First-principles data

r²SCAN+rVV10 gives Y2In3PuTe6 (space group C2/m) a formation energy relative to the convex hull of 32 meV atom⁻¹, an energy of cohesion of 4.03 eV per atom, a density of 6.30 g/cc and a formation energy E_f calculated with spin–orbit coupling (SOC) of -1.063 eV per atom.
r²SCAN predicts that Y2Ga2Te (space group R-3m) has a Ga–Ga nearest-neighbor distance of 2.50 Å, a shortest Y–Ga distance of 2.96 Å and a shortest Y–Te distance of 3.13 Å.